diamond cubic Si in Fd3̄m, nitrogen on a lattice site (N_Si), spin magnetic moments of 1 and 0 μB in charge states 0 and -1, respectively | HISS + one-dimensional multiphonon theory with HSE06 coupling (remark: from an extrapolated curve; other routes probably dominate; such values missed their lab check badly, and real capture can be far faster) | hole capture cross section by direct multiphonon emission at room temperature for the defect in charge state -1: 1.8e-21 cm²
bare Cu2O(111), ordered monolayer of the thiol C12H23F3S (R-SH → RS* + H*, R = 12,12,12-trifluorododecyl, H* on a surface anion), 2.15 molecules per nm², 2 per cell | rev-vdW-DF2 (remark: a non-stoichiometric surface may be more stable; includes a rearrangement of the surface) | number of gauche torsions along the tails, Ng: 0 per cell | mean number of surface anchoring bonds: 2.5 per molecule | mean bond length between adsorbate S and surface Cu: 2.28 Å
Si-Si scission by OH⁻(aq) (Si model cluster: Si(OH)₂F-SiH₃), extra explicit waters: 3, etchant: 1 M, mechanism: associative | r2SCAN-D4/SMD//B3LYP-D4 (remark: this method missed its lab check) | product-complex free energy at 25 °C, referenced to the free reactants: -131.8 kJ/mol
S substituting for Ti at the coincidence interface of C54 TiSi2(001) with Ta-terminated WC-type TaN(0001), 1 solute per 1.38 nm², 7:19 surface-cell coincidence, twist 4.2°, TaN strain -1.2% and -1.8%, axes set so that a < b < c | PBEsol (remark: the same calculation in r2SCAN missed its lab check; an idealized interface, with no sites tried inside the TaN; the conductor would break within itself first) | Rice-Wang ΔW_sep per solute, solute retained on the cleaved TaN surface (< 0 embrittling): -3.71 eV
Al₇InN₈ in Cm, zinc substitutional on indium (Zn_In), ordered alloy | HSE06 (remark: a charge may not be stable; a lower state may be missing; not checked against measurements) | luminescence band width at room temperature for capture of an electron by the defect with charge 0: 0.53 eV
transition state of the gas-phase protolysis Pt(MeCp)(CH3)3 + HI → Pt(MeCp)(CH3)2I + CH4, 2-step reaction in the singlet state, step 1 | ωB97X-D3(BJ) | r_Pt–C (bond cleaved in the reaction): 2.23 Å | bond order (Mayer) of the Pt–C bond broken on going from reactants to products: 0.63 | r_H–I (bond cleaved in the reaction): 2.15 Å | bond order (Mayer) of the H–I bond broken on going from reactants to products: 0.46 | Pt–I distance (bond formed in the reaction): 3.69 Å | Mayer bond order of the new Pt–I bond made by the reaction: 0.08
LaNiSb in P63/mmc, r2SCAN structure | HSE06 | (ρ₀λ)_a, constant mean free path: 41.0 ×10⁻¹⁶ Ω m² | ρ₀λ product along c (constant mean free path approximation): 99.7 ×10⁻¹⁶ Ω m² | ρ0λ from the directionally averaged conductivity in the constant-mean-free-path approximation: 51.1 ×10⁻¹⁶ Ω m²
RhAl (CsCl type) (1 0 0) APB, Al-rich, displacement vector 1/2[1 1̄ 1] | PBEsol + Landauer transport (remark: the same calculation in r2SCAN missed its lab check on pure metals' clean boundaries) | specific resistance: 1.21 fΩ m² | average electron reflection coefficient: 36.9 % | conductance per area from the Landauer formula: 0.3036 ×10¹⁵ S/m²
bare (100) face of TiN, reaction C6H9* + H2O → hexyne + OH* at a full inhibitor layer of 3-hexyne (bound by hexyne → C6H9* + ½ H2; 2.8 per nm²), 1.78 nm² surface unit cell | r2SCAN+rVV10 (remark: this method missed its lab check on layers' densities and losses) | Ea from the adsorbed state: 0.60 eV | ΔE‡ relative to the separated reactants: -0.57 eV | reaction energy before product desorption, relative to the separated reactants: -1.45 eV | net reaction energy with reactants and products at infinite separation: -0.21 eV | desorption energy of the gaseous by-product: 1.24 eV
amorphous In-Ga oxide (In:Ga = 1:1), O atom (bonded to 1 In and 2 Ga; 3.42 Å from the defect) at an O vacancy (charge 0; the missing O was bonded to 4 In; nearest metals In at 1.7 Å, In at 2.1 Å, In at 2.5 Å, In at 2.6 Å and Ga at 3.8 Å) | LAK on r2SCAN geometries (remark: such values missed their lab check; a learned potential made the glass; includes a lasting rearrangement of the glass) | oxygen-17 quadrupolar coupling C_Q: 4.51 MHz
one Cl atom replacing one O atom in amorphous In-Zn oxide (In:Zn atomic ratio 2:1), O site, d(O–In) = 2.05, 2.10, 2.20, 2.34 Å in the pristine structure | HSE06 (relaxed in HSE06) (remark: a learned potential made the glass; not checked against measurements; one site in one model; includes a lasting rearrangement of the glass) | (-/+) charge transition level below the CBM: -1.57 eV
am-HfO₂ with a surface OH concentration of 6.7 per nm², surface O atom (bonded to H and Hf, and to C of the adsorbate; donating an H bond to O; 0.4 Å below the adsorbate-free surface's top heavy atom) beside intact adsorbed butanal, adsorbed at a surface density of 0.84 × 10¹⁴ per cm² | r2SCAN+rVV10 (remark: one small patch, and a learned potential made the glass; a bond of the surface opens) | length of the O–H bond: 0.99 Å | length of the O–Hf bond: 2.34 Å | interatomic distance of the O-C bond (substrate to adsorbate): 1.45 Å | H···acceptor distance of the hydrogen bond donated to O: 1.69 Å